DFT results

HISS run on Y₂PtAs₂, (11-20)-oriented film, ~8 Å thick, indexed on the ordered crystal's axes, outermost Pt replaced by Pd finished: conduction band minimum below the vacuum level = 3.39 eV
HISS+SOC run on (11-20)-oriented trigonal SrRhO₆I surface (P312), 10.4 Å thin film finished: conduction band minimum below the vacuum level = 4.23 eV